First-principles data

monoclinic Zn₁₃Rh (C2/m) (r2SCAN-relaxed structure, c < b < a) was studied in HSE06 + Boltzmann transport with a constant relaxation time (remark: the same calculation in r2SCAN missed its lab check on Hall coefficients for a constant mean free path; a component's sign depends on the scattering that is assumed), where its ordinary weak-field Hall coefficient at 295 K (negative if electron-like) (averaged over directions) equals 1.72 ×10⁻¹⁰ m³/C.
orthorhombic NiW₂B₂ (Immm) (r2SCAN-relaxed structure, a < b < c) was studied in LAK + Boltzmann transport with a constant mean free path (remark: the same calculation in r2SCAN missed its lab check), where its ordinary weak-field Hall coefficient at 295 K (negative if electron-like) (field along a) equals 6.91 ×10⁻¹⁰ m³/C, its ordinary weak-field Hall coefficient at 295 K (negative if electron-like) (field along b) equals -4.96 ×10⁻¹⁰ m³/C, its ordinary weak-field Hall coefficient at 295 K (negative if electron-like) (field along c) equals 4.80 ×10⁻¹⁰ m³/C and its ordinary weak-field Hall coefficient at 295 K (negative if electron-like) (averaged over directions) equals 2.25 ×10⁻¹⁰ m³/C.
Within HSE06 + Boltzmann transport with a constant relaxation time, orthorhombic In₂RhBa (Cmcm) (r²SCAN geometry, a < c < b setting) (remark: the same calculation in r2SCAN missed its lab check on Hall coefficients for a constant mean free path) is found to have an ordinary weak-field Hall coefficient at 295 K (negative if electron-like) (field along a) of -1.56 ×10⁻¹⁰ m³/C, an ordinary weak-field Hall coefficient at 295 K (negative if electron-like) (field along b) of 4.82 ×10⁻¹⁰ m³/C, an ordinary weak-field Hall coefficient at 295 K (negative if electron-like) (field along c) of 2.26 ×10⁻¹⁰ m³/C and an ordinary weak-field Hall coefficient at 295 K (negative if electron-like) (averaged over directions) of 1.84 ×10⁻¹⁰ m³/C.
hexagonal PdTiGe (P6̄2m) (geometry optimized at the r²SCAN level) was studied in LAK + Boltzmann transport with a constant relaxation time (remark: the same calculation in r2SCAN missed its lab check on Hall coefficients for a constant mean free path; the mean Hall coefficient's sign depends on the scattering that is assumed), where its ordinary weak-field Hall coefficient at 295 K (negative if electron-like) (field along a) equals 21.1 ×10⁻¹⁰ m³/C, its ordinary weak-field Hall coefficient at 295 K (negative if electron-like) (field along c) equals 17.7 ×10⁻¹⁰ m³/C and its ordinary weak-field Hall coefficient at 295 K (negative if electron-like) (averaged over directions) equals 20.0 ×10⁻¹⁰ m³/C.
MgAu2Ga (P63/mmc) (r2SCAN structure) was studied in r2SCAN with spin–orbit coupling + Boltzmann transport with a constant relaxation time (remark: the same calculation in r2SCAN missed its lab check on Hall coefficients for a constant mean free path; so anisotropic that a polycrystal's value can lie far from the mean), where its ordinary weak-field Hall coefficient at 295 K (negative if electron-like) (field along a) equals 2.84 ×10⁻¹⁰ m³/C, its ordinary weak-field Hall coefficient at 295 K (negative if electron-like) (field along c) equals 0.575 ×10⁻¹⁰ m³/C and its ordinary weak-field Hall coefficient at 295 K (negative if electron-like) (averaged over directions) equals 2.09 ×10⁻¹⁰ m³/C.
Within PBEsol + Boltzmann transport with a constant relaxation time, ZrSi2-type LuGe₂ (geometry optimized at the r²SCAN level, axis convention c < a < b) (remark: the same calculation in r2SCAN missed its lab check on Hall coefficients for a constant mean free path; so anisotropic that a polycrystal's value can lie far from the mean) is found to have an ordinary weak-field Hall coefficient at 295 K (negative if electron-like) (field along a) of 1.06 ×10⁻¹⁰ m³/C, an ordinary weak-field Hall coefficient at 295 K (negative if electron-like) (field along b) of -0.175 ×10⁻¹⁰ m³/C, an ordinary weak-field Hall coefficient at 295 K (negative if electron-like) (field along c) of 2.15 ×10⁻¹⁰ m³/C and an ordinary weak-field Hall coefficient at 295 K (negative if electron-like) (averaged over directions) of 1.01 ×10⁻¹⁰ m³/C.
Within LAK + Boltzmann transport with a constant mean free path, cubic AlAu₂Zr₃ (Fd3̄m) (geometry optimized at the r²SCAN level) (remark: the same calculation in r2SCAN missed its lab check) is found to have an ordinary weak-field Hall coefficient at 295 K (negative if electron-like) of 5.81 ×10⁻¹⁰ m³/C.
Within r2SCAN + Boltzmann transport with a constant mean free path, half-Heusler LiInSn (F-43m) (r2SCAN structure) (remark: this method missed its lab check; its Fermi surface is small, so slight doping could change this greatly; the bands' parts of the mean Hall coefficient nearly cancel, so unequal scattering could change even its sign) is found to have an ordinary weak-field Hall coefficient at 295 K (negative if electron-like) of -49.0 ×10⁻¹⁰ m³/C.
Within r2SCAN + Boltzmann transport with a constant mean free path, L12 Mg3In (Pm-3m) (r2SCAN structure) (remark: this method missed its lab check; the mean Hall coefficient's sign depends on the scattering that is assumed; the bands' parts of the mean Hall coefficient nearly cancel, so unequal scattering could change even its sign) is found to have an ordinary weak-field Hall coefficient at 295 K (negative if electron-like) of 0.137 ×10⁻¹⁰ m³/C.
Within LAK + Boltzmann transport with a constant mean free path, orthorhombic Sn₅La₂ (Cmmm) (r²SCAN geometry, a < c < b setting) (remark: the same calculation in r2SCAN missed its lab check; a component's sign depends on the scattering that is assumed; so anisotropic that a polycrystal's value can lie far from the mean) is found to have an ordinary weak-field Hall coefficient at 295 K (negative if electron-like) (field along a) of 3.16 ×10⁻¹⁰ m³/C, an ordinary weak-field Hall coefficient at 295 K (negative if electron-like) (field along b) of -3.49 ×10⁻¹⁰ m³/C, an ordinary weak-field Hall coefficient at 295 K (negative if electron-like) (field along c) of 13.4 ×10⁻¹⁰ m³/C and an ordinary weak-field Hall coefficient at 295 K (negative if electron-like) (averaged over directions) of 4.34 ×10⁻¹⁰ m³/C.
Within PBEsol + Boltzmann transport with a constant relaxation time, ScZn2 (P63/mmc) (r2SCAN structure) (remark: the same calculation in r2SCAN missed its lab check on Hall coefficients for a constant mean free path) is found to have an ordinary weak-field Hall coefficient at 295 K (negative if electron-like) (field along a) of -1.03 ×10⁻¹⁰ m³/C, an ordinary weak-field Hall coefficient at 295 K (negative if electron-like) (field along c) of -0.645 ×10⁻¹⁰ m³/C and an ordinary weak-field Hall coefficient at 295 K (negative if electron-like) (averaged over directions) of -0.900 ×10⁻¹⁰ m³/C.
orthorhombic NiNbP₂ (Pnma) (structure optimized with r2SCAN, axes chosen so that c > a > b) was studied in LAK + Boltzmann transport with a constant mean free path (remark: the same calculation in r2SCAN missed its lab check), where its ordinary weak-field Hall coefficient at 295 K (negative if electron-like) (field along a) equals 6.05 ×10⁻¹⁰ m³/C, its ordinary weak-field Hall coefficient at 295 K (negative if electron-like) (field along b) equals 2.64 ×10⁻¹⁰ m³/C, its ordinary weak-field Hall coefficient at 295 K (negative if electron-like) (field along c) equals 0.563 ×10⁻¹⁰ m³/C and its ordinary weak-field Hall coefficient at 295 K (negative if electron-like) (averaged over directions) equals 3.09 ×10⁻¹⁰ m³/C.
Within LAK + Boltzmann transport with a constant relaxation time, CuAl2-type In₂Ag (geometry optimized at the r²SCAN level) (remark: the same calculation in r2SCAN missed its lab check on Hall coefficients for a constant mean free path; the mean Hall coefficient's sign depends on the scattering that is assumed) is found to have an ordinary weak-field Hall coefficient at 295 K (negative if electron-like) (field along a) of -0.424 ×10⁻¹⁰ m³/C, an ordinary weak-field Hall coefficient at 295 K (negative if electron-like) (field along c) of -1.21 ×10⁻¹⁰ m³/C and an ordinary weak-field Hall coefficient at 295 K (negative if electron-like) (averaged over directions) of -0.685 ×10⁻¹⁰ m³/C.
orthorhombic GaNi₂Lu₆ (Immm) (r2SCAN-relaxed structure, a < b < c) was studied in r2SCAN with spin–orbit coupling + Boltzmann transport with a constant relaxation time (remark: the same calculation in r2SCAN missed its lab check on Hall coefficients for a constant mean free path; a component's sign depends on the scattering that is assumed), where its ordinary weak-field Hall coefficient at 295 K (negative if electron-like) (field along a) equals -1.48 ×10⁻¹⁰ m³/C, its ordinary weak-field Hall coefficient at 295 K (negative if electron-like) (field along b) equals 10.6 ×10⁻¹⁰ m³/C, its ordinary weak-field Hall coefficient at 295 K (negative if electron-like) (field along c) equals 6.41 ×10⁻¹⁰ m³/C and its ordinary weak-field Hall coefficient at 295 K (negative if electron-like) (averaged over directions) equals 5.19 ×10⁻¹⁰ m³/C.
Within LAK + Boltzmann transport with a constant mean free path, tetragonal Nb₃Si₂ (P4/mbm) (geometry optimized at the r²SCAN level) (remark: the same calculation in r2SCAN missed its lab check) is found to have an ordinary weak-field Hall coefficient at 295 K (negative if electron-like) (field along a) of -1.52 ×10⁻¹⁰ m³/C, an ordinary weak-field Hall coefficient at 295 K (negative if electron-like) (field along c) of -4.06 ×10⁻¹⁰ m³/C and an ordinary weak-field Hall coefficient at 295 K (negative if electron-like) (averaged over directions) of -2.36 ×10⁻¹⁰ m³/C.
Within HSE06 + Boltzmann transport with a constant relaxation time, tetragonal NiLaSi (I4₁md) (geometry optimized at the r²SCAN level) (remark: the same calculation in r2SCAN missed its lab check on Hall coefficients for a constant mean free path; a component's sign depends on the scattering that is assumed) is found to have an ordinary weak-field Hall coefficient at 295 K (negative if electron-like) (field along a) of 4.90 ×10⁻¹⁰ m³/C, an ordinary weak-field Hall coefficient at 295 K (negative if electron-like) (field along c) of 0.784 ×10⁻¹⁰ m³/C and an ordinary weak-field Hall coefficient at 295 K (negative if electron-like) (averaged over directions) of 3.53 ×10⁻¹⁰ m³/C.